α-cristobalite SiO₂(101) surface with 4.9 single silanol groups per nm², band of the Hf-O stretch of O bonded to Hf and Zn (mixed with the Zn-O stretch of O bonded to Hf and Zn; Si-O stretch of OH bonded to Si; one mode per cell) at the reacting site after the step Zn-O-H* + HfCl4 → Zn-O-HfCl3* + HCl (earlier: ZnMe2 binds at O-H and loses Me as CH4, then H2O replaces the grafted group's Me with OH, releasing CH4), 1.6 nm² per periodic cell by r²SCAN+rVV10 (remark: such values missed their lab check in r2SCAN+rVV10; the product may have lower forms) -> harmonic wavenumber 939 cm-1, harmonic wavenumber with D in place of H 945 cm-1